Calculated properties

harmonic transition-state theory on optB88-vdW//rev-vdW-DF2 gives the reaction Ru(CH3)F4* → RuF4* + CH3* on Ru(0001) (remark: the same calculation in rev-vdW-DF2 missed its lab check on barriers; further bonds break past the saddle) a log10 k_fwd (s⁻¹) at 200 °C of 9.7, a log10 k_fwd (s⁻¹) at 300 °C of 10.2, a log10 k_fwd (s⁻¹) at 400 °C of 10.5 and a log10 of the reverse reaction rate per site in s⁻¹ at unit coverages and 300 °C of 5.6. harmonic transition-state theory on rev-vdW-DF2 gives the surface reaction CHCHCHCHCHCC* + O* ⟶ CCHCHCHCHCC* + OH* on the Mo(110) slab (remark: this method missed its lab check on barriers) a log10 of the forward reaction rate per site in s⁻¹ at unit coverages and 200 °C of -2.4, a log10 of the forward reaction rate per site in s⁻¹ at unit coverages and 300 °C of 0.2, a log10 of the forward reaction rate per site in s⁻¹ at unit coverages and 400 °C of 2.1 and a log10 of the reverse reaction rate per site in s⁻¹ at unit coverages and 300 °C of 7.4.